LiIrTe2 (P6_3/mmc) by r²SCAN => density 7.715 g/cm³, mean distance to the nearest neighbour 2.803 Å, lattice constant a 4.000 Å, lattice constant c 14.11 Å, mean distance from the Li site to its 6 nearest neighbours 3.166 Å
HfTiSi4 (C2/m) by HSE => energy of formation -0.33 eV/atom